1. Dy2 In1 Rh2 (#71): r2SCAN formation energy -0.88 eV per atom